RPBE//r2SCAN+rVV10 predicts that the reaction PH2* + H* → PH* + H2(g) (elimination from an adsorbed fragment; the group's H leaves with the other site's H) at the two atoms of one dimer (Ge-PH2 and Ge-H) on otherwise hydrogen-terminated Si(001) 2x1 surface (2.36 nm² cell) (remark: not checked against measurements; a spin crossing wasn't calculated) has an activation barrier of 1.91 eV and an overall barrier (largest rise from any state to a later one, desorption included) of 1.91 eV.

rev-vdW-DF2//r2SCAN+rVV10 predicts that the reaction SnH3* → SnH* + H2(g) (elimination from an adsorbed fragment; the group's H leaves with one of its own H atoms) at two bonded surface atoms (Ge-SnH3 and Ge-H) on Ge(110) with H termination away from the reaction site (1.36 nm² cell) (remark: not checked against measurements; a higher saddle may lie on the way; the surface rearranged as it relaxed) has an activation barrier of 1.28 eV and a reverse barrier (from the adsorbed products) of 1.15 eV.

ωB97M-V//r2SCAN+rVV10 predicts that the reaction O-H* + SiH2(NEt2)2 → O-SiH2(NEt2)* + HNEt2 (SiH2(NEt2)2 = bis(diethylamino)silane) on amorphous SiO₂ surface with an OH density of 4.1 nm⁻² (1.45 nm² cell) (remark: r2SCAN+rVV10 missed its lab check on barriers; one patch of a glass that a learned potential made; the reference surface relaxed to a lower form; the slab has a lower form) has an activation barrier (from the adsorbed state) of 0.25 eV and a transition-state energy (relative to the separated reactants) of -0.91 eV.

r2SCAN+rVV10 gives the reaction N-H* + SiH2Cl2 → N-SiH2Cl* + HCl (first ligand exchange) on AlN(101̄0) with Al-NH₂ and N-H surface groups, one on each top Al and N atom (0.93 nm² cell) (remark: this method missed its lab check on barriers; a barrierless path may exist; a higher saddle may lie on the way; the saddle may be that of another motion) an activation barrier (from the adsorbed state) of 1.29 eV, a transition-state energy (relative to the separated reactants) of 0.27 eV, a reverse barrier (from an intermediate) of 1.52 eV and an overall barrier (largest rise from any state to a later one, desorption included) of 1.29 eV.